Computed values

TASK gives Zn on In's site with added H near the interface of amorphous HfO2 on amorphous In2O3 (3.1 Å into the amorphous In2O3 from interface 1) (remark: one site in one model; shallow levels aren't counted; its depth differs with its charge) a lowest-formation-energy charge state with the Fermi level at the valence band edge of amorphous In2O3 of 2 e and a q(E_F = E_CBM), a-In2O3 of 0.00 e.